Q: What does DFT-r2SCAN give for tetragonal BRu₂Sn₂Sr (No. 123)?
A: The free-carrier plasma energy without interband screening is 3.13 eV, the smallest principal Drude plasma energy ħω_p is 2.92 eV, the lowest plasmon frequency is 12.73 eV, the solar absorptance at zero transmittance is 54 %, the visible transmittance T_vis at a film thickness of 10 nm is 32 % and the width of the hyperbolic frequency range is 0.00 eV.

Q: What does DFT-r2SCAN give for tetragonal Ca₂PdSi₂ (No. 127)?
A: The imaginary dielectric function ε_2 (interband only) at 0.5 eV is 3.3, the imaginary dielectric function ε_2 (interband only) at 0.75 eV is 3.3, the imaginary dielectric function ε_2 (interband only) at 1 eV is 15, the imaginary dielectric function ε_2 (interband only) at 1.25 eV is 25, the imaginary dielectric function ε_2 (interband only) at 1.5 eV is 29 and the imaginary dielectric function ε_2 (interband only) at 2 eV is 16.

Task: estimate the DFT-r2SCAN result for TiV5Mn6 (Cmmm).
Answer: ħω_p 4.18 eV, root mean square (RMS) electron velocity on the Fermi surface 4.14 ×10⁵ m/s, electrical resistivity times electron MFP 12.9 ×10⁻¹⁶ Ω m², lowest plasma frequency ω_p 4.04 eV, Drude plasma energy (maximum over directions) 4.29 eV and ρλ product along the best axis 12.4 ×10⁻¹⁶ Ω m²

Q: What does r²SCAN+rVV10 give for monoclinic InIrSe₃ (No. 12)?
A: The electron band mass is 0.76 m₀.

Task: estimate the DFT-r2SCAN result for Ba(NH2)2 (I41/amd).
Answer: size of the N NMR quadrupolar coupling C_Q 3.84 MHz, highest nuclear quadrupole resonance frequency of nitrogen 3.63 MHz, principal EFG component V_zz at the H site 3.78 ×10²¹ V/m², hydrogen electric field gradient (EFG) asymmetry parameter 0.09, size of the H NMR quadrupolar coupling C_Q 0.261 MHz and highest nuclear quadrupole resonance frequency of hydrogen 0.202 MHz

Q: What does r²SCAN shifted to the HSE06 gap give for monoclinic AmF₄Fr₂O₂ (No. 12)?
A: The static index of refraction (electronic only) is 1.66, the ε_∞ is 2.75, the refractive index at 589 nm is 1.68, the zero-frequency electronic birefringence Δn(0) is 0.217, the birefringence at 589 nm is 0.231 and the Abbe number (ν_d) is 47.

Task: estimate the DFT-HSE06 result for orthorhombic Cl₄EuLa₃O₄ (No. 25).
Answer: calculated smallest direct gap 2.73 eV

Task: estimate the r²SCAN+rVV10 result for orthorhombic ClCs₅ORb₂ (No. 36).
Answer: ħω_p 2.11 eV, root mean square (RMS) electron velocity on the Fermi surface 4.81 ×10⁵ m/s, electrical resistivity times electron MFP 55.1 ×10⁻¹⁶ Ω m², lowest plasma frequency ω_p 1.22 eV, Drude plasma energy (maximum over directions) 2.92 eV and ρλ product along the best axis 29.9 ×10⁻¹⁶ Ω m²

Task: estimate the DFT-r2SCAN result for orthorhombic Al₂AuSc (No. 63).
Answer: minimum gold–aluminum bond distance d_min 2.58 Å and minimum scandium–gold bond distance d_min 2.83 Å

Task: estimate the r²SCAN shifted to the HSE06 gap result for orthorhombic B₃LaMgO₇ (No. 67).
Answer: direct absorption edge (α = 1 μm⁻¹) 6.13 eV, calculated absorption onset energy minus bandgap 0.03 eV, direct absorption edge (α = 10 μm⁻¹) 6.88 eV, absorption coefficient at 589 nm from direct transitions 0.00 per μm and theoretical maximum power conversion efficiency of a 0.5 μm thick solar cell from direct absorption 0.0 %

Task: estimate the DFT-r2SCAN result for tetragonal ordered ZrNiPdIn₀.₅Al₀.₅ (No. 115).
Answer: principal EFG component V_zz at the Ni site -0.44 ×10²¹ V/m², nickel electric field gradient (EFG) asymmetry parameter 0.49, size of the Ni NMR quadrupolar coupling C_Q 1.74 MHz, highest nuclear quadrupole resonance frequency of nickel 0.904 MHz, principal EFG component V_zz at the Pd site 1.50 ×10²¹ V/m² and palladium electric field gradient (EFG) asymmetry parameter 0.02

Q: What does DFT-r2SCAN give for Rh2NiSb (I4/mmm)?
A: The net magnetization is 0.00 μB/atom.

Q: What does DFT-r2SCAN give for cubic NaPmPt₄ (No. 216)?
A: The volume per atom is 18.4 Å^3/atom.

Q: What does r²SCAN+rVV10 give for antifluorite dipotassium monosulfide?
A: The density-of-states mass of conduction electrons is 0.37 m₀, the CB effective density of states at 300 K is 5.7e+18 cm^-3, the energy of the next conduction band above the lowest one is 3.11 eV, the effective hole mass is 13 m₀, the density of states effective mass of holes is 30 m₀ and the valence-band effective DOS at 300 K is 4.1e+21 cm^-3.

Q: What does DFT-r2SCAN give for tetragonal NaO₂Pr (No. 141)?
A: The elastic shear modulus is 42.6 GPa, the modulus of elasticity in tension is 110 GPa, the Poisson's coefficient ν is 0.30, the calculated density is 5.11 g/cm^3, the bulk modulus is 77.9 GPa and the A^U is 1.0.

Task: estimate the r²SCAN shifted to the HSE06 gap result for monoclinic BiMgO₃ (No. 14).
Answer: static index of refraction (electronic only) 2.29, ε_∞ 5.25, refractive index at 589 nm 2.51, zero-frequency electronic birefringence Δn(0) 0.159, birefringence at 589 nm 0.293 and direct absorption edge (α = 1 μm⁻¹) 2.74 eV

Task: estimate the r²SCAN+U result for CaLa2CoO6 (P-1).
Answer: elastic shear modulus 51.6 GPa, modulus of elasticity in tension 138 GPa, Poisson's coefficient ν 0.34, calculated density 6.13 g/cm^3, bulk modulus 140 GPa and A^U 1.6

Q: What does DFT-r2SCAN give for monoclinic Al₂Au₃Pd₂ (No. 12)?
A: The CIELAB lightness L* is 82, the a* coordinate in CIELAB color space is 6, the b* (CIELAB color) is 14 and the CIELAB chroma C* is 15.

Task: estimate the DFT-r2SCAN result for orthorhombic ordered Ba₀.₇₅Sr₀.₂₅Ag (No. 25).
Answer: E_f -0.26 eV atom⁻¹

Task: estimate the r²SCAN+U result for trigonal CsO₈S₂V (No. 147).
Answer: B/G ratio 1.29, compressional wave velocity 4.22 km/s, shear wave velocity 2.61 km/s, average elastic wave velocity v_m 2.88 km/s, Debye temperature 345 K and minimal lattice thermal conductivity (k_min) 0.85 W m-1 K-1

Task: estimate the DFT-r2SCAN result for monoclinic Fe₃Ni₇ (No. 12).
Answer: average Bader charge of Fe 0.47 e and average Bader charge of Ni -0.20 e

Task: estimate the r²SCAN+U result for trigonal ordered Ba₁.₅Ca₀.₅CoO₄ (No. 164).
Answer: ΔE to next VB (same spin) 0.00 eV

Q: What does DFT-HSE06 give for pyrochlore Mn₂O₇Tm₂ (remark: 4f levels left out)?
A: The calculated E_gap is 2.74 eV.

Q: What does DFT-r2SCAN give for Sc8IrAg2 (C2/m)?
A: The magnetization is 0.040 T and the spin polarization at the Fermi level is 44 %.